Simulation summary

* cubic MgCu2 (100) grown on cubic LaBi (100): r2SCAN+rVV10 work of separation 1.89 J/m², shortest distance across 2.65 Å, contact potential 0.56 eV
* cubic InSb (110) grown on orthorhombic GdScO3 (001): r2SCAN+rVV10 work of separation 0.81 J/m², shortest distance across 2.11 Å, interface dipole 0.81 eV
* cubic La2Zr2O7 (110) grown on orthorhombic Sb2S3 (100): r2SCAN+rVV10 work of separation 0.61 J/m², shortest distance across 2.10 Å, interface dipole -0.93 eV
* orthorhombic BaPd (111) grown on orthorhombic SrNb6O16 (010): r2SCAN+rVV10 (remark: this method failed a lab check: work of separation) work of separation 1.99 J/m²
* cubic Mg2Sn (110) grown on monoclinic HfSe3 (001): r2SCAN+rVV10 work of separation 0.72 J/m², shortest distance across 2.70 Å, interface dipole -1.21 eV
* P63/mmc Ti2AlC(0001) on P6422 TaSi2(0001): r2SCAN+rVV10 work of separation 4.86 J/m², shortest distance across 2.49 Å, contact potential 0.46 eV
* cubic ZrIr3 (110) grown on cubic LiTl (110): r2SCAN+rVV10 work of separation 3.07 J/m², shortest distance across 2.49 Å, contact potential 1.21 eV
* Cmc21 Si2N2O(010) on I4/mmm Ba2SnO4(001): r2SCAN+rVV10 work of separation 1.64 J/m², shortest distance across 1.63 Å, interface dipole 3.84 eV
* hexagonal AlN (11-20) grown on monoclinic Nb2O5 (100): r2SCAN+rVV10 work of separation 2.65 J/m², shortest distance across 1.81 Å, interface dipole -1.23 eV
* P42/mnm MgF2(101) on R-3c IrF3(11-20): r2SCAN+rVV10 work of separation 2.26 J/m², shortest distance across 1.95 Å, interface dipole -1.57 eV
* trigonal Cs2PtC2 (10-10) grown on rhombohedral RbYS2 (10-14): r2SCAN+rVV10 work of separation 0.22 J/m², shortest distance across 3.45 Å, interface dipole -0.80 eV
* cubic CuAu3 (100) grown on tetragonal SrWO4 (001): r2SCAN+rVV10 (remark: this method failed a lab check: work of separation) work of separation 0.94 J/m²
* orthorhombic Sb2Se3 (100) grown on tetragonal PbTiO3 (100): r2SCAN+rVV10 work of separation 0.41 J/m², shortest distance across 2.67 Å, interface dipole -0.40 eV
* Au(111) on In2O3(110) (bixbyite structure): r2SCAN+rVV10 (remark: this method failed a lab check: a work of adhesion's change between two substrates) work of separation 1.14 J/m², work of adhesion (at most twice the metal's surface energy) 1.14 J/m², contact angle 94 degrees
* Pnma Ir3Si4(100) on F-43m ZnSe(100): r2SCAN+rVV10 (remark: this method failed a lab check: work of separation) work of separation 1.26 J/m²
* cubic Co2FeAl (111) grown on trigonal La2O3 (0001): r2SCAN+rVV10 (remark: this method failed a lab check: work of separation) work of separation 2.24 J/m²
* tetragonal CuInSe2 (110) grown on cubic SiGe (110): r2SCAN+rVV10 work of separation 1.83 J/m², shortest distance across 2.31 Å, interface dipole -0.26 eV
* Cmcm Ta3N5(001) on Pnma Ca2Ge(011): r2SCAN+rVV10 work of separation 1.99 J/m², shortest distance across 2.27 Å, interface dipole 0.79 eV
* cubic Cu3Au (111) grown on cubic NbRh3 (111): r2SCAN+rVV10 work of separation 4.14 J/m², shortest distance across 2.62 Å, contact potential -0.24 eV
* cubic HoRh (111) grown on hexagonal MoS2 (0001): r2SCAN+rVV10 (remark: this method failed a lab check: work of separation) work of separation 1.44 J/m²
* hexagonal Zr5Ge3 (10-10) grown on cubic SiGe (110): r2SCAN+rVV10 (remark: this method failed a lab check: work of separation) work of separation 3.22 J/m²
* cubic Pt (110) grown on monoclinic Pt5Se4 (001): r2SCAN+rVV10 work of separation 2.60 J/m², shortest distance across 2.46 Å, contact potential 0.23 eV
* rhombohedral Bi4Se3 (0001) grown on cubic Rh (111): r2SCAN+rVV10 work of separation 1.83 J/m², shortest distance across 2.67 Å, contact potential -1.25 eV
* tetragonal ZrO2 (100) grown on orthorhombic AlGaN2 (100) [wurtzite (11-20)]: r2SCAN+rVV10 work of separation 2.02 J/m², shortest distance across 1.78 Å, interface dipole -1.72 eV
* orthorhombic SrIn2O4 (001) grown on cubic CsH (100): r2SCAN+rVV10 work of separation 0.87 J/m², shortest distance across 1.97 Å, interface dipole 2.28 eV
* rhombohedral SnSb2Te4 (0001) grown on rhombohedral NiTiO3 (0001): r2SCAN+rVV10 work of separation 0.47 J/m², shortest distance across 2.93 Å, interface dipole -0.42 eV
* R-3m CaCN2(01-12) on Fm-3m PbTe(110): r2SCAN+rVV10 work of separation 0.42 J/m², shortest distance across 2.60 Å, interface dipole -0.58 eV
* cubic Cs2PbCl6 (100) grown on tetragonal KAlF4 (001): r2SCAN+rVV10 work of separation 0.15 J/m², shortest distance across 3.12 Å, interface dipole 0.53 eV
* tetragonal SnO2 (100) grown on tetragonal HfO2 (001): r2SCAN+rVV10 work of separation 1.98 J/m², shortest distance across 1.99 Å, interface dipole 0.47 eV
* P4/mmm NbRu(101) on Fm-3m TaN(100): r2SCAN+rVV10 work of separation 4.00 J/m², shortest distance across 2.17 Å, contact potential 1.32 eV
* Pd(001) on LaScO3(100) (orthorhombic perovskite structure): r2SCAN+rVV10 (remark: this method failed a lab check: a work of adhesion's change between two substrates) work of separation 1.55 J/m², work of adhesion (at most twice the metal's surface energy) 1.55 J/m², contact angle 105 degrees
* R-3c TeO3(11-20) on P-4m2 AlInAs2(100) [zincblende (110)]: r2SCAN+rVV10 work of separation 3.03 J/m², shortest distance across 1.68 Å, interface dipole 2.98 eV